According to ωB97M-V/SMD//B3LYP-D4, the aqueous cleavage of the Mo-O bond of MoO2(OH)-OMoO2OH (a cluster model of MoO3) by HF2⁻ (6 further explicit waters, etchant at 1 mol/L, a path on which the metal first binds the new group) (remark: this method missed its lab check; includes the metal's uptake of water; the metal may hold too few waters; forms with a further bridge, which can be much lower, were left out) has a relative free energy of the product complex (PC) at 25 °C, with the sum of the isolated reactants set to zero of -42.1 kJ mol⁻¹.
At the HSE06 on r²SCAN geometries level, a Ga atom (neighbours O at 1.88, 1.88, 1.92 and 2.03 Å; H at 1.69 Å; nearest metal Ga at 3.01 Å; 1.69 Å from the defect) at an O vacancy holding one H (charge -1; as H on metal; the missing O was bonded to 1 In, 1 Ga and 1 Zn; nearest metals Ga at 1.7 Å, Zn at 1.7 Å, In at 2.4 Å, Ga at 2.6 Å and In at 2.9 Å) in amorphous form of InGaZnO₄ (remark: such values missed their lab check; a learned potential made the glass; it may ionize in a larger cell; metals trap two of the electrons, and in HSE06 such forms are almost never as stable as charge +1) shows a ⁷¹Ga quadrupole coupling constant (C_Q) of -11.1 MHz and a ηQ of 0.85.
According to DFT (PBEsol), diffusion of the pair of substitutional B and a vacancy on Si sites along the Σ5 (310)[001] symmetric tilt grain boundary in fluorite NiSi2 (remark: not checked against measurements; a lower path may exist) has an energy barrier to migration along [001] of 1.69 eV.
At the DD-PBE0 on HSE06 geometries level, the aluminum-boron pair (Al(Si)–B(Si)) in Si₂N₂O (disilicon dinitride oxide) in Cmc2₁ (q = +1, S = 3/2, approximately C1 symmetry) shows a spin population summed over all Al atoms of 0.00 electrons, a spin population summed over all B atoms of -0.02 electrons, a spin population summed over all N atoms of 2.83 electrons, a spin population summed over all O atoms of 0.20 electrons and a spin population summed over all Si atoms of -0.01 electrons.
According to r²SCAN+rVV10 on rescaled r²SCAN geometries, Ar bound to the Si vacancy in RuSi (ruthenium monosilicide) in Pm3̄m (argon with 8 Ru and 6 Si in its coordination shell) (remark: not checked against measurements; the small cell strains the interstitial, raising its energy) has an interstitial Ar–vacancy binding energy without zero-point correction (positive = attractive) of 6.54 eV and an Eb(Ar–vacancy) for interstitial Ar (positive = bound, incl. r²SCAN ZPE) of 6.54 eV.
At the r2SCAN meta-GGA level, Si₃Ge (P-4m2) with a substitutional Bi concentration of 3.8×10²⁰/cm³ (3.12% of Ge lattice sites) (long-range-ordered alloy, periodic impurities in the neutral charge state, lattice vectors from r2SCAN before doping, defect point group -42m) (remark: not checked against measurements) shows an average Bi nearest-neighbor distance of 2.626 Å, a shift of Bi away from its nominal lattice site of 0.00 Å and a mean nearest-neighbour distance at the substitution site in the pristine host of 2.396 Å.
According to harmonic transition-state theory on r²SCAN+rVV10//rev-vdW-DF2, the reaction of Ru(CH₃CH(CH₂)CH₃)F₄* with H* to form RuF₄* and CH₃CH(CH₃)CH₃* on Al/Ru-terminated RuAl(110) (remark: the same calculation in rev-vdW-DF2 missed its lab check on barriers; a much lower path may exist; the slab's lower magnetic state isn't used) has a base-10 logarithm of the per-site forward rate constant in s⁻¹ at 200 °C and unit coverages of -3.6, a base-10 logarithm of the per-site forward rate constant in s⁻¹ at 300 °C and unit coverages of -0.7 and a base-10 logarithm of the per-site forward rate constant in s⁻¹ at 400 °C and unit coverages of 1.3.
According to r²SCAN+rVV10, a freestanding HfO₂ membrane with (110) faces and 6 cation layers, derived from the tetragonal P42/nmc polymorph (ε∥ = -3% (biaxial), both faces clean, (hkl) in the 3.6 × 3.6 × 5.2 Å setting) (remark: not checked against measurements; it may have no barrier to the lower form; only metastable) has an E − E_min (E_min: lowest energy found for this film) of 166 meV per cation.